Calculated properties

r2SCAN meta-GGA run on WTcSb (F-43m, no. 216) finished: volume per atom = 19.1 Å^3/atom
r²SCAN+D4 run on Zr2Se3 (R3m, no. 160) finished: volume per atom = 23.5 Å^3/atom
r²SCAN+rVV10 run on InSnF5 (P4, no. 75) finished: volume per atom = 17.4 Å^3/atom
r2SCAN meta-GGA run on Li2InBTe4 (I-4, no. 82) finished: volume per atom = 28.5 Å^3/atom
r2SCAN meta-GGA run on BaNH (I4mm, no. 107) finished: volume per atom = 17.4 Å^3/atom
r²SCAN+rVV10 run on Ba2CaLaSb3 (P3c1, no. 158) finished: volume per atom = 36.4 Å^3/atom
r2SCAN meta-GGA run on La2UO6 (P-3m1, no. 164) finished: volume per atom = 14.4 Å^3/atom
GGA-PBEsol run on AuTh2N2 (I4/mmm) finished: volume per atom = 20.0 Å^3/atom
r2SCAN meta-GGA run on La3Pd4Si4 (Immm) finished: volume per atom = 20.5 Å^3/atom
r2SCAN meta-GGA run on La3Th (P4/nmm, no. 129) finished: volume per atom = 35.7 Å^3/atom
r2SCAN meta-GGA run on Ba2ZrTiO6 (Amm2, no. 38) finished: volume per atom = 14.1 Å^3/atom
r²SCAN+rVV10 run on LaCoBe2 (Cmmm, no. 65) finished: volume per atom = 17.1 Å^3/atom